Calculated properties

TiAl (#123), B bound to the Ti vacancy, B adjacent to 4 Ti and 8 Al; r²SCAN+rVV10 on rescaled r²SCAN geometries (remark: not checked against measurements; run without spin, though r2SCAN would give the crystal moments; it has a very soft mode at the vacancy, so its vibrations are rough); B–vacancy binding energy (relative to interstitial B, positive for attraction, with r2SCAN ZPE correction): 0.41 eV
RhSi (#62), B bound to the Si vacancy, B adjacent to 6 Rh and 2 Si; r²SCAN+rVV10 on rescaled r²SCAN geometries (remark: not checked against measurements); binding energy of interstitial boron to the vacancy excluding ZPE (positive for attraction): 2.57 eV; B–vacancy binding energy (relative to interstitial B, positive for attraction, with r2SCAN ZPE correction): 2.60 eV